DFT results

PET-OMAD-S (machine-learned potential) gives CdScS2 in R-3m (on the lattice of MgScS2) a lowest Γ-point phonon frequency excluding acoustic modes (imaginary reported as negative) of 124.4 1/cm. HISS gives Ti2Rh4SiGe in Cmmm a lowest Γ-point phonon frequency excluding acoustic modes (imaginary reported as negative) of 36.06 1/cm. HSE06 hybrid DFT gives Ta2MoGa in P4/mmm a lowest Γ-point phonon frequency excluding acoustic modes (imaginary reported as negative) of 114.6 1/cm. HSE06 hybrid DFT predicts that calcium disulfide in C2/c has a lowest Γ-point phonon frequency excluding acoustic modes (imaginary reported as negative) of 90.20 1/cm. PET-MAD-S 1.6 (machine-learned potential) gives CdHg6Se7 in R3m a lowest Γ-point phonon frequency excluding acoustic modes (imaginary reported as negative) of 13.64 1/cm. rigid-ion Morse (force field) gives BaSr2NiO4 in C2/c (at 2.5 GPa) a lowest Γ-point phonon frequency excluding acoustic modes (imaginary reported as negative) of -28.72 1/cm. PET-OMAD-S (machine-learned potential) predicts that SrAuO2 in P4/mmm has a lowest Γ-point phonon frequency excluding acoustic modes (imaginary reported as negative) of 15.40 1/cm. DFT-LDA gives WRu2Si in P4/mmm a lowest Γ-point phonon frequency excluding acoustic modes (imaginary reported as negative) of 140.2 1/cm. r2SCAN meta-GGA gives TlSiP in R3m a lowest Γ-point phonon frequency excluding acoustic modes (imaginary reported as negative) of 31.23 1/cm. vdW-DF2 predicts that Ba2Au in P-3m1 (+3% shear strain between [11-20] and [0001]) has a lowest Γ-point phonon frequency excluding acoustic modes (imaginary reported as negative) of 56.27 1/cm. r2SCAN meta-GGA predicts that CuPS3 in P4_2/mnm (+3.6% uniaxial strain along [001], other dimensions held) has a lowest Γ-point phonon frequency excluding acoustic modes (imaginary reported as negative) of 42.26 1/cm, a direction-averaged optical dielectric constant of 6.462 and a static refractive index n(0) averaged over directions of 2.542. r2SCAN meta-GGA predicts that In2Ga4As3Sb3 in P3m1 has a lowest Γ-point phonon frequency excluding acoustic modes (imaginary reported as negative) of 28.94 1/cm, an average κ_L at room temperature of 15.36 W/(m K), a κ_L (⊥ c, 300 K) of 17.31 W/(m K) and an orientation-averaged phonon thermal conductivity at room temperature for isotopically pure material of 15.52 W/(m K). DFT (PBEsol) gives BaPdO3 in P6_322 a lowest Γ-point phonon frequency excluding acoustic modes (imaginary reported as negative) of -52.29 1/cm, a direction-averaged optical dielectric constant of 5.280, a static refractive index n(0) averaged over directions of 2.298 and a birefringence (n_e − n_o) of 0.629. HSE06 hybrid DFT predicts that Mg2CdZnSe4 in Cm has a lowest Γ-point phonon frequency excluding acoustic modes (imaginary reported as negative) of 44.24 1/cm. rigid-ion Morse (force field) gives Ca3SrO4 in Cmmm a lowest Γ-point phonon frequency excluding acoustic modes (imaginary reported as negative) of 131.7 1/cm. r2SCAN meta-GGA predicts that Hf2PdAg in P4/mmm has a lowest Γ-point phonon frequency excluding acoustic modes (imaginary reported as negative) of 66.55 1/cm. HSE06 hybrid DFT predicts that Ba2SnPbO6 in C2/m (+2% uniaxial strain along [100], other dimensions held) has a lowest Γ-point phonon frequency excluding acoustic modes (imaginary reported as negative) of -25.50 1/cm. vdW-DF2 predicts that TaAs in I41md (+3% shear strain between [001] and [110]) has a lowest Γ-point phonon frequency excluding acoustic modes (imaginary reported as negative) of 107.2 1/cm. MACE-MPA-0 (machine-learned potential) gives TaOsRh2 in P4/mmm a lowest Γ-point phonon frequency excluding acoustic modes (imaginary reported as negative) of 104.4 1/cm. HSE12s predicts that CaNiAgSi2 in I-4m2 has a lowest Γ-point phonon frequency excluding acoustic modes (imaginary reported as negative) of 107.6 1/cm. r2SCAN meta-GGA predicts that LiCaRuGa3 in R3m (+1.5% biaxial strain in the (0001) plane) has a lowest Γ-point phonon frequency excluding acoustic modes (imaginary reported as negative) of 113.1 1/cm. HSE06 hybrid DFT predicts that Ta2TiSiC4 in P3m1 has a lowest Γ-point phonon frequency excluding acoustic modes (imaginary reported as negative) of 65.97 1/cm. r2SCAN meta-GGA predicts that LuScNb2O8 in Cm has a lowest Γ-point phonon frequency excluding acoustic modes (imaginary reported as negative) of 66.42 1/cm. DFT-LDA predicts that Sn3InO in Pm-3m (+2% biaxial strain in the (001) plane, other dimensions held) has a lowest Γ-point phonon frequency excluding acoustic modes (imaginary reported as negative) of -189.7 1/cm.